- Be1 Br4 Cd1 [#112]: r2SCAN+rVV10 average atomic basin volume of cadmium from Bader analysis 20.9 Å³, average atomic basin volume of beryllium from Bader analysis 2.1 Å³, average atomic basin volume of bromine from Bader analysis 38.2 Å³
- Sr3Al4O9 [P-1]: r2SCAN average atomic basin volume of strontium from Bader analysis 18.1 Å³, average atomic basin volume of aluminum from Bader analysis 3.5 Å³, average atomic basin volume of oxygen from Bader analysis 17.9 Å³
- Ag3 Pd1 Zn6 [#11]: r2SCAN average atomic basin volume of palladium from Bader analysis 17.7 Å³, average atomic basin volume of silver from Bader analysis 17.5 Å³, average atomic basin volume of zinc from Bader analysis 13.2 Å³
- Bi1 Nb1 Ni1 O5 [#2]: r2SCAN+U average atomic basin volume of bismuth from Bader analysis 21.1 Å³, average atomic basin volume of nickel from Bader analysis 8.9 Å³, average atomic basin volume of niobium from Bader analysis 11.7 Å³, average atomic basin volume of oxygen from Bader analysis 14.7 Å³